Calculated properties

We ran DFT-r2SCAN on Sc4AuCBi in #63 and found that its position of the reflectivity dip is 440 nm and its R at the reflectance dip is 39 %.

We ran DFT-r2SCAN on Sc2ZnB2 in Cmmm and found that its Sc 3d partial density of states at the Fermi level per eV per Sc atom is 0.79, its Zn 3d partial density of states at the Fermi level per eV per Zn atom is 0.019 and its B 2p partial density of states at the Fermi level per eV per B atom is 0.21.